Crystal  Space group  Case  Functional  Remark  Result
orthorhombic TaIr  Pmma, No. 51  arsenic-on-iridium substitution (As(Ir)) (site 1 of 2), site fraction 1/12  HSE06  -  density of states within about 0.4 eV of the Fermi level 0.570 states/eV per atom
rhombohedral PdNi6  R-3m, No. 166  -  MACE-MPA-0 (machine-learned potential)  -  bulk modulus 206 GPa
In2GaAs3  P21  -  r²SCAN+D4  -  calculated widest gap near the Fermi level 0.223 eV; calculated gap between filled and empty levels 0.223 eV
Mo2Zn  P-3m1  (10-10) surface, 19.1 Å film  r2SCAN  -  density of states within about 0.2 eV of the Fermi level 0.580 states/eV per atom
hexagonal LaPt2Ag3  P6/mmm, No. 191  yttrium-on-lanthanum substitution (Y(La)), site fraction 1/6  optB88-vdW  doubtful: it includes the strain energy of another functional's geometry  substitution energy 0.39 eV
Zr3In  I4/mmm  neutral Zr vacancy (site 2 of 2), 36-atom cell, Zr-rich  HSE06  doubtful: it includes the strain energy of another functional's geometry  formation energy 2.32 eV
In4AlN5  Cm  neutral Al interstitial, 30-atom cell, from the pure elements  r2SCAN  -  formation energy 3.13 eV
cubic TiPtCuAl(110) slab  F-43m, No. 216  thickness t = 4.3 Å  HSE06  -  work function 4.56 eV